Computed values

compound, symmetry, system, functional, remark, ¹⁷⁷Hf Fermi contact hyperfine interaction [MHz], axial part (A∥ − A_iso)/2 of the ¹⁷⁷Hf hyperfine tensor [MHz]
polar orthorhombic hafnia, "Pca21, no. 29", "interstitial H neighboring an Al dopant on a Hf site, charge +1, spin 1/2, about C1 symmetry, nucleus: Hf with 7 O at 2.05 to 2.26 Å, 2.13 Å from the atom with the most spin", HSE06, "a lower, rearranged state exists; the electron may be partly the host's own; the isotropic part lacks core polarization", -13.6, -0.38